{"compound": "O vacancy with 2 N in place of 2 O beside it near the interface of amorphous HfO2 on amorphous In2O3", "system": "0.6 Å from interface 1 on the amorphous In2O3 side", "method": "HISS", "remark": "one site in one model; one charge is only metastable; the glass itself may hold the carrier; a nearby site is lower; a lower state of another sort isn't counted; includes a wider rearrangement of the stack; an unsure charge correction; the same calculation in HSE06 missed its lab check", "transition level above valence band of amorphous In2O3 (+5/+4) [eV]": 3.64}